Simulation summary

Q: What does r2SCAN with HSE06's shift give for a-Ta2O5-SiO2-Ga2O3 (38.7 mol% SiO2 and 4 mol% Ga2O3, balance Ta2O5) (remark: a learned potential made the glass)?
A: The computed Tauc gap is 4.83 eV and the refractive index at 633 nm is 1.917.

Task: estimate the r2SCAN with HSE06's shift result for a-ZnO-SiO2 (29 mol% SiO2, balance ZnO) (remark: a learned potential made the glass).
Answer: refractive index at 633 nm 1.791

Q: What does r2SCAN with HSE06's shift give for a-Si0.66Al0.17Y0.17O0.82N0.67 (remark: a learned potential made the glass)?
A: The computed Tauc gap is 4.56 eV and the refractive index at 633 nm is 1.865.

Task: estimate the r2SCAN with HSE06's shift result for a-ZrO2-Y2O3-Al2O3-BaO (19.9 mol% BaO, 13.7 mol% Y2O3 and 10.6 mol% Al2O3, balance ZrO2) (remark: a learned potential made the glass).
Answer: computed Tauc gap 5.24 eV and refractive index at 633 nm 2.003

Q: What does DFT (r2SCAN) give for a-Hf0.57Zr0.43O2 (remark: a learned potential made the glass)?
A: The static dielectric constant is 22.4.

Q: What does DFT (r2SCAN) give for a-Al2O3-Ta2O5-HfO2 (23 mol% HfO2 and 18.6 mol% Ta2O5, balance Al2O3) (remark: a learned potential made the glass)?
A: The static dielectric constant is 12.1.

Task: estimate the r2SCAN+rVV10 result for a-Te46S22Ge20Sb12 (remark: a learned potential made the glass).
Answer: density 4.866 g/cm³, Young's modulus 20.0 GPa, mean coordination 2.57, mean bond length 2.588 Å and formation energy -0.0588 eV/atom

Q: What does r2SCAN with HSE06's shift give for amorphous Ge11Se66Te23 (remark: a learned potential made the glass)?
A: The refractive index at 1550 nm is 3.110.

Task: estimate the r2SCAN+rVV10 result for amorphous Ge50As17S21Se12 (remark: a learned potential made the glass).
Answer: density 4.458 g/cm³, Young's modulus 44.0 GPa, mean coordination 3.17, mean bond length 2.426 Å and formation energy -0.0529 eV/atom

Q: What does r2SCAN+rVV10 give for a-B2O3-P2O5-MgO-SiO2 (21.3 mol% MgO, 14.8 mol% SiO2 and 11.5 mol% P2O5, balance B2O3) (remark: a learned potential made the glass)?
A: The density is 2.229 g/cm³, the Young's modulus is 43.5 GPa, the mean coordination of the cations is 3.55, the mean bond length is 1.535 Å and the formation energy is -2.59 eV/atom.

Task: estimate the r2SCAN+rVV10 result for amorphous CaO-doped SiO2 (13 mol% CaO) (remark: a learned potential made the glass).
Answer: density 2.329 g/cm³, Young's modulus 65.1 GPa, mean coordination of the cations 4.21, mean bond length 1.753 Å and formation energy -3.01 eV/atom

Q: What does r2SCAN+rVV10 give for a-Si0.16B0.57N0.27 (2.272 g/cm3) (remark: a learned potential made the glass)?
A: The Young's modulus is 182 GPa, the mean coordination is 3.99, the mean bond length is 1.736 Å, the formation energy is -0.327 eV/atom and the pressure is 0.48 GPa.

Q: What does r2SCAN+rVV10 give for amorphous Ta54Ba25Zr21 oxide (remark: a learned potential made the glass)?
A: The density is 6.721 g/cm³, the Young's modulus is 75.6 GPa, the mean coordination of the cations is 6.43, the mean bond length is 2.276 Å and the formation energy is -3.27 eV/atom.

Task: estimate the r2SCAN+rVV10 result for amorphous Ge26Se45S18Te11 (remark: a learned potential made the glass).
Answer: density 3.973 g/cm³, Young's modulus 14.7 GPa, mean coordination 2.52, mean bond length 2.371 Å and formation energy -0.165 eV/atom

Q: What does r2SCAN+rVV10 give for a-SiO2-B2O3-MgO (16.7 mol% MgO and 11.1 mol% B2O3, balance SiO2) (remark: a learned potential made the glass)?
A: The density is 2.267 g/cm³, the Young's modulus is 57.1 GPa, the mean coordination of the cations is 3.85, the mean bond length is 1.645 Å and the formation energy is -2.87 eV/atom.

Task: estimate the DFT (r2SCAN) result for a-Ta2O5-Al2O3-ZrO2-HfO2 (26.9 mol% ZrO2, 23.9 mol% HfO2 and 17.2 mol% Al2O3, balance Ta2O5) (remark: a learned potential made the glass).
Answer: static dielectric constant 17.3

Q: What does r2SCAN+rVV10 give for a-ZnO-SiO2-In2O3 (33.5 mol% SiO2 and 11.7 mol% In2O3, balance ZnO) (remark: a learned potential made the glass)?
A: The density is 4.845 g/cm³, the Young's modulus is 86.1 GPa, the mean coordination of the cations is 4.43, the mean bond length is 1.936 Å and the formation energy is -2.12 eV/atom.

Q: What does r2SCAN with HSE06's shift give for amorphous GeO2/Al2O3-doped SiO2 (14.4 mol% GeO2 and 10.5 mol% Al2O3) (remark: a learned potential made the glass)?
A: The computed Tauc gap is 6.32 eV and the refractive index at 633 nm is 1.499.

Q: What does DFT (r2SCAN) give for a-As39Se33Si17Sb11 (remark: a learned potential made the glass)?
A: The static dielectric constant is 12.1.

Q: What does a learned potential give for a-Se47.4Te31.6Sb21?
A: The density is 5.325 g/cm³ and the number density is 31.04 atoms/nm³.

Q: What does r2SCAN with HSE06's shift give for a-B0.55Al0.45O1.5 (remark: a learned potential made the glass)?
A: The computed Tauc gap is 6.93 eV and the refractive index at 633 nm is 1.573.

Q: What does DFT (r2SCAN) give for a-Al2O3-B2O3-SiO2 (25.8 mol% Al2O3 and 25.8 mol% B2O3, balance SiO2) (remark: a learned potential made the glass)?
A: The static dielectric constant is 4.93.

Task: estimate the r2SCAN+rVV10 result for a-Hf0.65Y0.35O0.87N0.63 (remark: a learned potential made the glass).
Answer: density 8.194 g/cm³, Young's modulus 130 GPa, mean coordination of the cations 5.80, mean bond length 2.195 Å and formation energy -2.88 eV/atom

Q: What does DFT (r2SCAN) give for amorphous Si80Ca20 oxynitride with 39% N (remark: a learned potential made the glass)?
A: The static dielectric constant is 7.96.

Q: What does r2SCAN with HSE06's shift give for a-Zr0.46La0.21Si0.17Ba0.16O0.89N0.57 (remark: a learned potential made the glass)?
A: The computed Tauc gap is 3.43 eV and the refractive index at 633 nm is 2.220.

Task: estimate the r2SCAN+rVV10 result for a-Se93Ge7 (remark: a learned potential made the glass).
Answer: density 4.181 g/cm³, Young's modulus 11.9 GPa, mean coordination 2.14, mean bond length 2.364 Å and formation energy 0.0288 eV/atom

Q: What does r2SCAN+rVV10 give for a-Hf0.74Ti0.26O2 (remark: a learned potential made the glass)?
A: The density is 8.187 g/cm³, the Young's modulus is 142 GPa, the mean coordination of the cations is 6.31, the mean bond length is 2.070 Å and the formation energy is -3.62 eV/atom.

Q: What does r2SCAN+rVV10 give for amorphous Si58C22H12O8 at 1.994 g/cm³ (remark: a learned potential made the glass)?
A: The Young's modulus is 84.2 GPa, the mean bond length is 2.058 Å, the formation energy is -0.0736 eV/atom and the pressure is -3.8 GPa.

Q: What does DFT (r2SCAN) give for a-HfO2-SiO2-BaO (27 mol% SiO2 and 20 mol% BaO, balance HfO2) (remark: a learned potential made the glass)?
A: The static dielectric constant is 12.7.

Task: estimate the r2SCAN+rVV10 result for a-La2O3-Al2O3-TiO2-Y2O3 (31.9 mol% TiO2, 27.7 mol% Al2O3 and 7.6 mol% Y2O3, balance La2O3) (remark: a learned potential made the glass).
Answer: density 4.905 g/cm³, Young's modulus 94.3 GPa, mean coordination of the cations 5.80, mean bond length 2.202 Å and formation energy -3.54 eV/atom

Task: estimate the r2SCAN with HSE06's shift result for a-SnO2-MgO-In2O3 (22.1 mol% MgO and 5.3 mol% In2O3, balance SnO2) (remark: a learned potential made the glass).
Answer: refractive index at 633 nm 2.026

Task: estimate the DFT (r2SCAN) result for amorphous Si57Al43 oxynitride with 34% N (remark: a learned potential made the glass).
Answer: static dielectric constant 7.53